* gas-phase reaction Ir(C5Me5)(CO)2 → Ir(CO)2 + C5Me5: a collision-limit estimate on PBE0-D3(BJ) (remark: not checked against measurements; spin-orbit coupling is treated only roughly) log10 of an upper bound on the high-pressure rate constant in s⁻¹ (200 °C) -23.2, log10 of an upper bound on the high-pressure rate constant in s⁻¹ (300 °C) -15.8, log10 of an upper bound on the high-pressure rate constant in s⁻¹ (400 °C) -10.7
* gas-phase reaction Al(Me-amd)3 → Al(Me-amd)2 + Me-amd, Me-amd: N,N'-dimethylacetamidinato: a collision-limit estimate on PBE0-D3(BJ) (remark: not checked against measurements) log10 of an upper bound on the high-pressure rate constant in s⁻¹ (200 °C) -27.6, log10 of an upper bound on the high-pressure rate constant in s⁻¹ (300 °C) -19.0, log10 of an upper bound on the high-pressure rate constant in s⁻¹ (400 °C) -13.0
* gas-phase reaction W(C6H6)2 → W(C6H6) + C6H6: a collision-limit estimate on ωB97M-V//PBE0-D3(BJ) (remark: not checked against measurements; a ground state's spin is unsure) log10 of an upper bound on the high-pressure rate constant in s⁻¹ (200 °C) -23.3
* gas-phase reaction TiCpCl3 → TiCpCl2 + Cl: a collision-limit estimate on PBE0-D3(BJ) (remark: not checked against measurements) log10 of an upper bound on the high-pressure rate constant in s⁻¹ (200 °C) -20.9, log10 of an upper bound on the high-pressure rate constant in s⁻¹ (300 °C) -14.3, log10 of an upper bound on the high-pressure rate constant in s⁻¹ (400 °C) -9.7
* the gas-phase reaction Ta(OH)2 → Ta(OH) + OH: a collision-limit estimate on CCSD(T)//PBE0-D3(BJ) (remark: not checked against measurements; a ground state's spin is unsure; spin-orbit coupling is treated only roughly; a large T1 diagnostic; the program warned about an electronic state) log10 of an upper bound on the high-pressure rate constant in s⁻¹ (200 °C) -44.1, log10 of an upper bound on the high-pressure rate constant in s⁻¹ (300 °C) -33.4, log10 of an upper bound on the high-pressure rate constant in s⁻¹ (400 °C) -25.9
* gas-phase reaction Hf(NHMe)(OMe)3 → Hf(OMe)3 + NHMe: a collision-limit estimate on r²SCAN-D4//PBE0-D3(BJ) (remark: not checked against measurements) log10 of an upper bound on the high-pressure rate constant in s⁻¹ (200 °C) -21.6, log10 of an upper bound on the high-pressure rate constant in s⁻¹ (300 °C) -14.4, log10 of an upper bound on the high-pressure rate constant in s⁻¹ (400 °C) -9.3
* the gas-phase reaction Cu(nacnac)(PH3) → Cu(nacnac) + PH3, nacnac: N,N'-dimethyl-2,4-pentanediiminato: a collision-limit estimate on ωB97M(2)//PBE0-D3(BJ) (remark: not checked against measurements) log10 of an upper bound on the high-pressure rate constant in s⁻¹ (200 °C) 4.2, log10 of an upper bound on the high-pressure rate constant in s⁻¹ (300 °C) 6.5, log10 of an upper bound on the high-pressure rate constant in s⁻¹ (400 °C) 8.1
* gas-phase reaction Mo(CO)5(PF3) → Mo(CO)5 + PF3: a collision-limit estimate on r²SCAN-D4//PBE0-D3(BJ) (remark: not checked against measurements) log10 of an upper bound on the high-pressure rate constant in s⁻¹ (200 °C) 1.8, log10 of an upper bound on the high-pressure rate constant in s⁻¹ (300 °C) 4.8, log10 of an upper bound on the high-pressure rate constant in s⁻¹ (400 °C) 6.8
* gas-phase reaction Hf(CF3)(OMe)3 → Hf(OMe)3 + CF3: a collision-limit estimate on ωB97M-V//PBE0-D3(BJ) (remark: not checked against measurements) log10 of an upper bound on the high-pressure rate constant in s⁻¹ (200 °C) -18.0, log10 of an upper bound on the high-pressure rate constant in s⁻¹ (300 °C) -11.4, log10 of an upper bound on the high-pressure rate constant in s⁻¹ (400 °C) -6.7
* gas-phase reaction [ZnMeI]2 → 2 ZnMeI: a collision-limit estimate on ωB97M(2)//PBE0-D3(BJ) (remark: not checked against measurements) log10 of an upper bound on the high-pressure rate constant in s⁻¹ (200 °C) 10.8, log10 of an upper bound on the high-pressure rate constant in s⁻¹ (300 °C) 11.9, log10 of an upper bound on the high-pressure rate constant in s⁻¹ (400 °C) 12.6
* gas-phase reaction MoCl5(NH3) → MoCl5 + NH3: a collision-limit estimate on ωB97M(2)//PBE0-D3(BJ) (remark: not checked against measurements) log10 of an upper bound on the high-pressure rate constant in s⁻¹ (200 °C) 5.6, log10 of an upper bound on the high-pressure rate constant in s⁻¹ (300 °C) 7.7, log10 of an upper bound on the high-pressure rate constant in s⁻¹ (400 °C) 9.1
* gas-phase reaction Pt(C5Me5)Me3 → Pt(C5Me5)Me2 + Me: a collision-limit estimate on ωB97M(2)//PBE0-D3(BJ) (remark: not checked against measurements) log10 of an upper bound on the high-pressure rate constant in s⁻¹ (300 °C) -1.7, log10 of an upper bound on the high-pressure rate constant in s⁻¹ (400 °C) 1.4
* gas-phase reaction TiCl3(OMe) → TiCl2(OMe) + Cl: a collision-limit estimate on ωB97M-V//PBE0-D3(BJ) (remark: not checked against measurements) log10 of an upper bound on the high-pressure rate constant in s⁻¹ (200 °C) -23.1, log10 of an upper bound on the high-pressure rate constant in s⁻¹ (300 °C) -16.0, log10 of an upper bound on the high-pressure rate constant in s⁻¹ (400 °C) -11.1
* gas-phase reaction NiCl2(NH3) → NiCl2 + NH3: a collision-limit estimate on CCSD(T)//PBE0-D3(BJ) (remark: not checked against measurements; the program warned about an electronic state) log10 of an upper bound on the high-pressure rate constant in s⁻¹ (200 °C) 2.8, log10 of an upper bound on the high-pressure rate constant in s⁻¹ (300 °C) 5.1, log10 of an upper bound on the high-pressure rate constant in s⁻¹ (400 °C) 6.7